Computed values

With DFT-PBE, we obtain for KLaRu2O6 (#123) an a of 4.005 Å, a c-axis length of 7.733 Å, a crystallographic density D_x of 6.375 g/cm3, a mean nearest-neighbor separation of 2.118 Å, a minimum first-shell coordination distance d_min of O of 1.881 Å and a distance from oxygen to the furthest atom in its first coordination sphere of 2.022 Å.

Calculations on Ti3Mo3C4Si2 (#156) (under biaxial strain of +0.8% in the (0001) plane) with DFT-PBEsol yield an a of 3.064 Å, a c-axis length of 17.38 Å, a crystallographic density D_x of 6.296 g/cm3, a mean nearest-neighbor separation of 2.192 Å, a minimum first-shell coordination distance d_min of Ti of 2.088 Å and a distance from titanium to the furthest atom in its first coordination sphere of 2.183 Å.